DFT results

* orthorhombic YRhAuAg (Pmmm), substitutional Hg impurity at the Au site, 1 in 8: r²SCAN+SOC substitution energy 0.89 eV
* tetragonal MgScPd6 (P4/mmm), neutral Mg on the Pd site (next to 8 Pd and 4 Sc), 32-atom cell: vdW-DF-cx DOS within ~0.4 eV of EF 0.700 states/eV per atom
* orthorhombic Cu2HgGeTe2S2 (Fmm2): WC volume 24.0 Å3/atom
* Pb2TiRuO6 (Pm): HSE12 (remark: doubtful: the k-mesh, or the interpolation on it, may be too coarse) reciprocal of the direction-averaged inverse hole effective mass 0.711 m_e
* cubic Cs2ThI6 (Fm-3m): r2SCAN meta-GGA heat of formation -1.82 eV/atom
* tetragonal CoPtNi2Al2 (P4mm), (110)-oriented surface, 8.0 Å film: r2SCAN meta-GGA (remark: doubtful) surface energy 1.81 J/m²
* tetragonal Nb2RuSi2 (P4/mbm): PET-MAD-S 1.6 (machine-learned potential) lowest ω_opt(Γ) (< 0 if imaginary) 101.4 cm⁻¹
* Zr3CoNi2Al3, film, in (10-10) orientation,, about 12 Å thick (on the ordered crystal's own axes), with Fe for the outermost Ni: DFT (PBEsol) vacuum work function 3.87 eV
* beta-Lu2Si2O7: r2SCAN meta-GGA heat of formation -3.52 eV/atom
* monoclinic CaLa2InO (P2/m), substitutional Fe impurity at the In site, 1 in 6: MGGAC DOS within ~0.4 eV of EF 0.491 states/eV per atom, spin polarisation near the Fermi level -1.75 %, total magnetization of the cell 1.726 μB, maximum atom-resolved spin moment 3.154 μB
* orthorhombic Ba2Pt4Ga3Sb (C222), substitutional Sr impurity at the Ba site, 1 in 6: r2SCAN meta-GGA substitution energy -0.11 eV
* trigonal Ba2Au (P-3m1), substitutional Cd impurity at the Au site, 1 in 9: r2SCAN meta-GGA cell parameter a 4.800 Å, c-axis lattice parameter 7.717 Å, average distance from the dopant site to its 6 nearest neighbors 3.421 Å, per-atom volume change ΔV/V0 1.673 %
* rhombohedral InGa3Te2Se2 (R3m), neutral vacant Se site (site 1 of 2), 32-atom cell, from the pure elements: vdW-DF3-opt1 (remark: doubtful: it includes the strain energy of another functional's geometry) formation energy E_f 2.55 eV
* rhombohedral Y8PSe4S3 (R-3m), neutral C interstitial defect, 32-atom cell: r2SCAN meta-GGA DOS within ~0.4 eV of EF 0.353 states/eV per atom
* trigonal PdPt2NiGe2 (P3m1), substitutional Ir impurity at the Pt site (next to 4 Ge, 3 Pd and 3 Pt), 1 in 12: HSE06 hybrid DFT substitution energy 0.50 eV
* tetragonal BaIrRhB2 (I-4m2), neutral H interstitial defect, 25-atom cell: r2SCAN meta-GGA largest host-atom relaxation distance 0.185 Å